| formula | symmetry | case | theory | remark | result |
|---|---|---|---|---|---|
| amorphous SiO2 of ordinary density, built by bond switching | - | reaction Si-O + H2 → Si-H + H-O of one molecule with one Si-O bond, at one 1.61 Å bond picked as typical, with the attacked Si bonded to 4 O, and the leaving O to 2 Si at an angle of 146° to the bond, at the transition state | r2SCAN+rVV10 | the glass is a bond-switching model | net Bader charge of the silicon atom under attack 3.21 e; leaving O Bader charge -1.54 e; Bader charge of the molecule's attacking hydrogen -0.61 e; net atomic charge of the transferred H from Bader analysis 0.57 e |
| gas-phase abstraction Sc(Me-amd)3 + H → Sc(CH3NC(CH2)NCH3)(Me-amd)2 + H2 | - | Me-amd: N,N'-dimethylacetamidinate | ωB97M-V//ωB97X-D3(BJ) | this method missed its lab check on activation energies | enthalpy barrier at 298 K with respect to the free reactants on the doublet potential energy surface 31.2 kJ mol⁻¹ |
| otherwise clean GaN(10-10) | - | reaction NH3(g) + CH3* → NH2* + CH4(g) (exchange with a surface group; the molecule's H atom bonds to the surface group's C atom, and the rest of the molecule stays on the surface) at a surface Sc atom next to N, a neighbouring N bears H, 1.32 nm² cell | r2SCAN+rVV10 | - | Bader charge of reacting Sc (TS) 1.95 e; Bader charge of reacting C (TS) -0.48 e; Bader charge of reacting N (TS) -1.25 e; Bader charge of reacting H (TS) 0.38 e |
| amorphous Ga-Zn-O with Ga:Zn = 5:1 | - | O atom (bonded to 2 Ga and 1 Zn; 3.80 Å from the defect) at an O vacancy with one H 2.4 Å away (charge -1; as H on metal; the missing O was bonded to 2 Ga and 1 Zn; the metals nearest to the vacant site are Ga at 1.5 Å, Zn at 1.7 Å, Ga at 2.1 Å, Ga at 2.6 Å and Ga at 2.9 Å) | LAK on r2SCAN geometries | such values missed their lab check; a learned potential made the glass; metals trap two of the electrons | NQCC C_Q for ¹⁷O 4.75 MHz |
| fluorite calcium fluoride | - | oxygen atom occupying a fluorine lattice site, μ_tot(q = 0) = 1 μB, μ_tot(q = -1) = 0 μB | HSE | - | mass-weighted displacement ΔQ between charge states 0 and -1 3.06 amu^½ Å; peak atomic displacement for the 0/-1 charge-state pair 0.22 Å |
| wurtzite gallium nitride | P63mc, No. 186 | pair made of a nitrogen interstitial and a germanium atom occupying a gallium lattice site, charge +1, spin 1/2, about C1 symmetry, nucleus: N with 1 N at 1.33 Å and 2 Ga at 1.89 to 1.90 Å, part of the defect and with the most spin | r2SCAN on HSE06 geometries | - | CQ(¹⁴N) -4.03 MHz; local spin population from Voronoi analysis 0.504 electrons |
| amorphous In2O3 | - | In atom (bonded to 6 O; 3.35 Å from the defect) at an O vacancy holding two H (charge 0; as two H on metals; the missing O was bonded to 3 In; nearest metals In at 2.2 Å, In at 2.3 Å, In at 2.4 Å, In at 3.2 Å and In at 3.2 Å) | LAK on r2SCAN geometries | such values missed their lab check, which had only other elements; a learned potential made the glass | C_Q(¹¹⁵In) -142 MHz |
| HfF4(100) | - | ligand transfer F* + SiCl3(CH3) → Cl* + SiFCl2(CH3), which hands Cl to a top Hf atom (originally bonded to 6 F), 1.52 nm² cell | ωB97M-V//r2SCAN+rVV10 | not checked against measurements | energy of the deepest minimum found relative to the separated reactants -1.26 eV; energy of the separated products relative to the most strongly bound state found 0.98 eV |
| the gas-phase oxidative addition Ir(acac)(CO)2 + HBr → IrH(acac)Br(CO)2 | - | acac: acetylacetonate | ωB97X-D3(BJ) | - | entropy of the singlet transition state relative to the separated reactants at 298 K and 1 bar -142.3 J/(mol K); ZPE(TS) − ΣZPE(isolated reactants) for the singlet path 1.8 kJ mol⁻¹ |
| amorphous In-Ga-Zn oxide (In:Ga:Zn = 3:1:1) | - | In atom (with a share of the trapped electrons; neighbours O at 2.14, 2.15, 2.16 and 2.25 Å; nearest metal Zn at 2.55 Å; 2.93 Å from the defect) at interstitial H (charge -1; as a hydroxyl; nearest metals Ga at 2.5 Å, In at 2.7 Å, Ga at 2.7 Å, In at 2.9 Å and Ga at 3.1 Å) | HSE06 on r2SCAN geometries | such values missed their lab check, which had only other elements; a learned potential made the glass; it may ionize in a larger cell; metals trap two of the electrons, and in HSE06 such forms are almost never as stable as charge +1; includes a lasting rearrangement of the glass | C_Q(¹¹⁵In) -142 MHz; asymmetry ηQ of the quadrupole coupling tensor 0.16 |
| gaseous Ge(vinyl)3 | - | name: trivinylgermanium | CCSD(T)//ωB97X-D3(BJ) | not checked against measurements | vertical ionization energy 6.92 eV; ionization energy (adiabatic) 6.16 eV; VEA 0.99 eV; electron affinity E(optimized neutral) − E(optimized anion) 1.66 eV; negative-ion vertical detachment energy 2.25 eV |
| hydroxylated α-Al2O3(0001) (15.3 bridging OH/nm²) | - | band of the C-C stretch of CH bonded to two C (the higher in wavenumber of 2 such; one mode per cell) at the reacting site after the step O-H* + Hf(MeCp)2Me(OMe) → O-Hf(MeCp)2(OMe)* + CH4, in-plane cell area of 1.4 nm² | r2SCAN+rVV10 | the product may have lower forms | share of the assigned vibration in the band 61 % |
| zinc-blende aluminum antimonide | - | interstitial silicon, 1×10²⁰ cm⁻³ of defects in the +2 charge state, neglecting phonon-carrier scattering | PBEsol (partly with r2SCAN force constants) + T-matrix and Boltzmann transport | the same calculation in r2SCAN missed its lab check on dopants that give free carriers; the defect's scattering is probably a little low | κ_lat at room temperature with defect-induced IFC changes alone (defect mass set to zero) 25.0 W m⁻¹ K⁻¹ |
| gaseous GaC7H10N in the saturated vapor over solid Ga2(C5H4N)2(Me)4 (C5H4N has SMILES [c-]1ccccn1) | - | ordered model of a disordered molecular solid, C2/c symmetry, primitive-cell Z = 4 | r2SCAN-D4//rev-vdW-DF2 | the same calculation in rev-vdW-DF2 missed its lab check on differences between like compounds; melting and decomposition are ignored; this method overstates metal-organics' vapor pressures, on average over tenfold | mole fraction at T(P_vap = 1 Torr) 6.5e-07 |
| SiH(GeH3)(OH)–GeH3 + H2O (aqueous Si–Ge cleavage assisted by H3PO4, SiGe cluster model) | - | 3 extra explicit H2O, [etchant] = 1 M, direct route, no adduct | ωB97M-V/SMD//B3LYP-D4 | this method missed its lab check; the change with temperature is unreliable; ωB97M-V's barriers for Ge and SiGe are far above those from measured etch rates | overall free-energy barrier ΔG‡ (80 °C, largest climb from the reactants or any earlier minimum) 109.1 kJ mol⁻¹; log10 of the reaction rate per bond in 1/s from the Eyring equation at 80 °C with 1 M etchant -3.3; overall free-energy barrier ΔG‡ (160 °C, largest climb from the reactants or any earlier minimum) 126.6 kJ mol⁻¹; log10 of the reaction rate per bond in 1/s from the Eyring equation at 160 °C with 1 M etchant -2.3 |
| indium gallium zinc oxide | R3m, No. 160 | interstitial silicon, ordered structure, charge state +4, phonon-carrier scattering neglected, directionally averaged | r2SCAN + T-matrix and Boltzmann transport | this method missed its lab check on dopants that give free carriers; the defect's scattering is probably a little low; rough, as it's largely extrapolated to long waves; the real, disordered material conducts heat much less well; rough, as an atom is too loosely held to be harmonic; its structure depends on the supercell's size | lattice thermal conductivity at room temperature for a defect concentration of 1 × 10²¹ cm⁻³ 3.11 W m⁻¹ K⁻¹ |
| AsGaIn≡As• centre near the interface of Al2O3 on As-terminated In0.5Ga0.5As(001) | - | 1.3 Å into the In0.5Ga0.5As from interface 1, the upper As-terminated (001) face of In0.5Ga0.5As against Al2O3, total charge 0, reaction: among the atoms of As-H + HCl, a step that breaks As-H and As-H and forms H-H | HSE06 + transition-state theory with a kT/h prefactor | one path at one site in one model; a more direct path may be much lower; not checked against measurements | log10 of the ZPE-corrected forward rate constant in s⁻¹ at 125 °C -9.6; log10 of the ZPE-corrected forward rate constant in s⁻¹ at 400 °C -0.2; decadic logarithm of the ZPVE-corrected rate constant of the reverse reaction in s⁻¹ at 125 °C 1.0; decadic logarithm of the ZPVE-corrected rate constant of the reverse reaction in s⁻¹ at 400 °C 6.1 |
| bare Al(111) | - | band of the Al-Cl stretch of Cl bonded to Al and Mo (2 modes per cell) at the reacting site after the step MoCl5 → MoCl4* + Cl*, 1.1 nm² cell | r2SCAN+rVV10 | not checked against measurements; the product may have lower forms | infrared intensity per cell for polarization perpendicular to the surface 9.4 km/mol |
| tetragonal (P42/nmc) ZrO2 with Ho on 12.5% of the cation sites and compensating vacancies on 3.12% of the O sites | - | stress-free, one quasi-random Zr28Ho4O62 cell | r2SCAN+rVV10 | this method missed its lab check; a more distorted form of the stress-free polar phase is lower | ΔE relative to the polar Pca2_1 phase -52.8 meV per formula unit |
| SiH3(NiPr2) adsorbed on Si(110), with one H on each top Si atom | - | coverage 0.80 per nm², intact | rev-vdW-DF2//r2SCAN+rVV10 | not checked against measurements | adsorption energy, defined as E(adsorbate/surface) − E(surface) − E(free adsorbate) -0.43 eV |
| zinc substituting for silicon near the interface of amorphous SiO2 on amorphous InGaZnO4, model 2 | - | 5.7 Å deep in the a-SiO2 layer measured from interface 2, bonded to 4 O | HISS | one site in one model; shallow levels aren't counted | stable charge state q at EF = EV (amorphous InGaZnO4) 0.00 e; stable charge state with the Fermi level at the conduction band minimum of a-InGaZnO4 -2 e |
| amorphous In-Ga-O with In:Ga = 1:5 | - | O atom (bonded to 2 In and 1 Ga; 2.83 Å from the defect) at interstitial H (charge -1; as H on metal; nearest metals Ga at 1.6 Å, Ga at 1.9 Å, Ga at 2.6 Å, Ga at 2.9 Å and Ga at 3.0 Å) | HSE06 on r2SCAN geometries | such values missed their lab check; a learned potential made the glass; usually not the lowest form at this charge | NQCC C_Q for ¹⁷O -5.09 MHz |
| amorphous Ga-Zn-O with Ga:Zn = 1:2 | - | O atom (bonded to 4 Zn; 3.00 Å from the defect) at interstitial H (charge +1; as a hydroxyl; nearest metals Zn at 2.2 Å, Ga at 2.5 Å, Zn at 2.5 Å, Zn at 2.9 Å and Ga at 3.0 Å) | r²SCAN | not checked against measurements; a learned potential made the glass; without the cell's charged background, about 0.2 eV higher per unit of positive charge; with the core hole its sign may differ | O 1s binding energy shift without final-state effects, relative to the O average in the defect-free film 0.38 eV; change in the atom's initial-state O 1s binding energy on introducing the defect 0.37 eV |
| rhodium | Fm-3m, No. 225 | Nb randomly substituted for Rh, defect-to-lattice-site ratio 12.0:100, frozen ions, orientationally averaged | r2SCAN + Kubo-Greenwood on PBEsol geometries | - | residual (zero-temperature) resistivity 33.4 micro-ohm cm; residual resistivity per unit defect concentration 2.8 μΩ cm per % of sites |